Crystal, System, Functional, Ionisation energy [eV], measured
fluorite CaF2, "(111)-oriented surface, 15.6 Å film", HSE06, 9.67, "CaF2 (Fm-3m): ionisation energy 11.96 eV (printed as work function, counted from valence band top)"